DFT (PBEsol) predicts that Pd migration along the Σ5 (310)[001] symmetric tilt grain boundary in fcc Au (remark: the same calculation in r2SCAN missed its lab check; may depend on the cell's width) has an energy of the Pd interstitial or interstitialcy above the most stable state of Pd there of 0.94 eV.